First-principles data

GeSnC₃ [Imm2, #44] was studied in MVS, where its N(E) within ~0.4 eV of EF equals 0.117 states/eV per atom.